Y8PdIn7O24 (yttrium palladium indium oxide) in P-1, (10-1) surface by r2SCAN => E_surf 1.26 J m⁻²
TaSbO5 in Cc by HSE06 => computed energy gap 4.14 eV
CdSc4Hf(AsO4)6 in Imm2, (110) surface by r2SCAN => E_surf 0.90 J m⁻²
Sr3Ir8Ge7Si in P4mm by r2SCAN => total magnetic moment per atom 0.00 Bohr magnetons per atom
TaW6N8 in P63/mmc by r2SCAN => modulus of rigidity 225 GPa, Young modulus 556 GPa
Pd4Sb in P-1, (201) surface by r2SCAN => E_surf 1.21 J m⁻²
Li8TaNb7O24 in R3 by HSE06 => computed SOC-corrected band gap 4.99 eV
BaNi2P4 (barium nickel phosphide) in Cccm, (001) surface, spin polarisation off by PBEsol => workfunction 2.96 eV
Zn2RhV3O8 in R-3m by r2SCAN => formation energy per atom -2.09 eV/atom
Bi2HgO2S2 in P-4m2 by HSE06 => computed energy gap 1.37 eV
OsPt3Si2 in P-4m2 by r2SCAN => total magnetic moment per atom 0.00 Bohr magnetons per atom
Mn3TiN4 in I-42m by r2SCAN => density 4.89 g/cm³, energy above the convex hull of competing phases 112 meV/atom, cohesive energy per atom 5.01 eV/atom, DOS(E_F) 0.30 per eV per atom